defect-pyrochlore-structured BaZrO3, stress-free, space group Fd-3m by r2SCAN+rVV10 (remark: not checked against measurements; the defect-pyrochlore cell's phonons weren't tested) -> min. lattice const. 10.900 angstrom, second-largest lattice parameter 10.900 angstrom, maximum lattice parameter 10.900 angstrom, volume per f.u. 80.94 Å3, largest displacement magnitude u_max from ideal positions 0.15 angstrom
α-PbO2-structured TiO2 with 1 Ti replaced by Al and 1 O replaced by F in a cell of 16 formula units, stress-free P1 structure, lowest-energy arrangement identified by r2SCAN+rVV10 (remark: not checked against measurements; the α-PbO2-type cell's phonons weren't tested) -> min. lattice const. 4.524 angstrom, second-largest lattice parameter 4.880 angstrom, maximum lattice parameter 5.486 angstrom, volume per f.u. 30.28 Å3, largest displacement magnitude u_max from ideal positions 0.14 angstrom
α-PbO2-type TiO2 with 1 Sr for Ti and 1 O vacancy in 16 formula units, lowest arrangement found, stress-free, space group P1 by r2SCAN+rVV10 (remark: not checked against measurements; the α-PbO2-type cell is partly reconstructed; the α-PbO2-type cell's phonons weren't tested) -> min. lattice const. 4.559 angstrom, second-largest lattice parameter 4.941 angstrom, maximum lattice parameter 5.500 angstrom, volume per f.u. 30.98 Å3, largest displacement magnitude u_max from ideal positions 0.67 angstrom
anatase TiO2 with 4 interstitial H and 1 Ti vacancy in 16 formula units, lowest-energy arrangement identified, zero stress, space group P-4 by r2SCAN+rVV10 (remark: not checked against measurements) -> min. lattice const. 3.773 angstrom, second-largest lattice parameter 3.773 angstrom, maximum lattice parameter 9.562 angstrom, volume per f.u. 34.03 Å3, largest displacement magnitude u_max from ideal positions 0.79 angstrom